First-principles data

According to DFT (LDA), InGaAl2O6 (Cm) (+0.75% biaxial strain in the (010) plane) has a directional harmonic mean hole mass ⟨1/m_h*⟩⁻¹ of 2.901 m0, an E(ε) − E(0) of 1.350 meV per atom and a direction-averaged in-plane stress σ_ip (positive for tension) of 2.674 GPa.

At the DFT-PBEsol level, CdZn4S4Se (R3m) (+0.75% biaxial strain in the (0001) plane) shows a directional harmonic mean hole mass ⟨1/m_h*⟩⁻¹ of 0.326 m0, an E(ε) − E(0) of 0.797 meV per atom and a direction-averaged in-plane stress σ_ip (positive for tension) of 0.989 GPa.

At the DFT-r2SCAN level, Li2TaNbO6 (No. 146) (at p = 6 GPa) shows a directional harmonic mean hole mass ⟨1/m_h*⟩⁻¹ of 2.259 m0.

At the SCAN level, h-BN (P63/mmc) (-2.4% uniaxial strain along [1-100]) (remark: doubtful) shows a directional harmonic mean hole mass ⟨1/m_h*⟩⁻¹ of 1.226 m0.

At the DFT-PBE level, Cu2AlGaO4 (P-3m1) (remark: doubtful) shows a directional harmonic mean hole mass ⟨1/m_h*⟩⁻¹ of 4.228 m0.

According to PBE+D3(BJ), InGaSSe (No. 160) has a directional harmonic mean hole mass ⟨1/m_h*⟩⁻¹ of 0.217 m0.

According to GLLB-SC, a nanosheet of germanium(II) sulfide (GeS) has a directional harmonic mean hole mass ⟨1/m_h*⟩⁻¹ of 0.202 m0.

At the r2SCAN+D4 level, α-antimony sesquioxide ((001)-plane biaxial strain: +1%, cell clamped out of plane) (remark: doubtful) shows a directional harmonic mean hole mass ⟨1/m_h*⟩⁻¹ of 2.088 m0.

At the LDA+U level, Pb2TiSnO6 (No. 25) (applied [010]–[001] shear of +1.8%) (remark: doubtful) shows a directional harmonic mean hole mass ⟨1/m_h*⟩⁻¹ of 0.634 m0.

According to DFT-PBE, Al2PAs (No. 9) has a directional harmonic mean hole mass ⟨1/m_h*⟩⁻¹ of 0.292 m0.

At the DFT-PBE level, Sr2ZrSnO6 (P4/mmm) (remark: doubtful) shows a directional harmonic mean hole mass ⟨1/m_h*⟩⁻¹ of 1.396 m0.

According to DFT-r2SCAN, SrCaAsI (Pmm2) (+1% biaxial strain in the (001) plane) has a directional harmonic mean hole mass ⟨1/m_h*⟩⁻¹ of 0.890 m0.

According to DFT-PBEsol, Ca2HfGeO6 (No. 123) (remark: doubtful) has a directional harmonic mean hole mass ⟨1/m_h*⟩⁻¹ of 1.353 m0.

According to DFT-PBE, Si2GeO6 (No. 21) (at p = 20 GPa) has a directional harmonic mean hole mass ⟨1/m_h*⟩⁻¹ of 1.506 m0.

At the mBJ level, matlockite-type BaFI (No. 129) (-0.8% uniaxial deformation along [100]) (remark: doubtful) shows a directional harmonic mean hole mass ⟨1/m_h*⟩⁻¹ of 1.211 m0.

At the DFT-r2SCAN level, GeSi7C8 (No. 160) shows a directional harmonic mean hole mass ⟨1/m_h*⟩⁻¹ of 0.594 m0.

According to DFT-PBEsol, InSc2AlO6 (No. 146) ((0001)-plane biaxial strain: +1.5%, cell clamped out of plane) has a directional harmonic mean hole mass ⟨1/m_h*⟩⁻¹ of 1.180 m0 and a direction-averaged in-plane stress σ_ip (positive for tension) of 6.809 GPa.

At the DFT-PBEsol level, a sheet of Sn3V2O8 shows a directional harmonic mean hole mass ⟨1/m_h*⟩⁻¹ of 1.366 m0.

According to DFT-PBEsol, anatase-type tin(IV) oxide (remark: doubtful) has a directional harmonic mean hole mass ⟨1/m_h*⟩⁻¹ of 3.296 m0.

At the RPBE level, GaAl2P2As (Cm) shows a directional harmonic mean hole mass ⟨1/m_h*⟩⁻¹ of 0.324 m0.

At the rev-vdW-DF2 level, AgTlTeO3 (No. 45) (applied [100]–[010] shear of +1.12%) shows a directional harmonic mean hole mass ⟨1/m_h*⟩⁻¹ of 4.446 m0, an E(ε) − E(0) of 0.049 meV per atom and a shear stress σ_s of 0.084 GPa.

At the PBEsol+D3(BJ) level, ZnB2I8 (P-3m1) (remark: doubtful) shows a directional harmonic mean hole mass ⟨1/m_h*⟩⁻¹ of 1.264 m0.

According to DFT-PBEsol, MgZn3O4 (No. 156) (under biaxial strain of -3.6% in the (0001) plane) has a directional harmonic mean hole mass ⟨1/m_h*⟩⁻¹ of 0.644 m0, an E(ε) − E(0) of 21.89 meV per atom and a direction-averaged in-plane stress σ_ip (positive for tension) of -8.254 GPa.

According to DFT-PBEsol, PbSnHf2O6 (No. 123) (remark: doubtful) has a directional harmonic mean hole mass ⟨1/m_h*⟩⁻¹ of 0.427 m0.

According to vdW-DF2, Ba3ZrSn2O9 (No. 123) has a directional harmonic mean hole mass ⟨1/m_h*⟩⁻¹ of 1.443 m0.

At the DFT-r2SCAN level, InAlSb2 (No. 156) shows a directional harmonic mean hole mass ⟨1/m_h*⟩⁻¹ of 0.141 m0.

According to DFT (LDA), Lu2GaAlO6 (C2/m) has a directional harmonic mean hole mass ⟨1/m_h*⟩⁻¹ of 2.124 m0.

According to DFT-PBEsol, In2Ga3Al3N8 (No. 6) (under biaxial strain of -3% in the (001) plane) has a directional harmonic mean hole mass ⟨1/m_h*⟩⁻¹ of 0.587 m0, an E(ε) − E(0) of 26.39 meV per atom and a direction-averaged in-plane stress σ_ip (positive for tension) of -12.15 GPa.

According to PBEsol+D3(BJ), InGa5P3As3 (No. 8) has a directional harmonic mean hole mass ⟨1/m_h*⟩⁻¹ of 0.152 m0.

At the DFT-PBE level, zinc silicon nitride (ZnSiN2) (No. 156) shows a directional harmonic mean hole mass ⟨1/m_h*⟩⁻¹ of 0.589 m0, a modulus of rigidity (Hill average) of 91.43 GPa, a Young's modulus (Voigt–Reuss–Hill average) of 231.9 GPa, a C11 of 299.4 GPa and a C12 of 113.1 GPa.

At the PBE+D3(BJ) level, HgZnSiSe2S2 (No. 81) (under biaxial strain of -3% in the (110) plane) shows a directional harmonic mean hole mass ⟨1/m_h*⟩⁻¹ of 0.560 m0.

At the DFT-r2SCAN level, KScSiO4 (No. 173) (constrained to the KAlSiO4 lattice) shows a directional harmonic mean hole mass ⟨1/m_h*⟩⁻¹ of 2.936 m0.